Compound, System, Method, Remark, Ru–H bond length [Å], Ru-Ru bond length (min) [Å], Maximum bond distance r_max(Ru–Ru) [Å]
bare Ru(0001), "surface Ru atom (bonded to H and 9 Ru; level with the adsorbate-free surface's top heavy atom; one of 4 alike) beside reacted SiH3Cl (split into ClSi (on Ru) and 3 × H (on Ru)), coverage 0.99 per nm²", r²SCAN+rVV10, other products may be lower, 1.95, 2.57, 2.72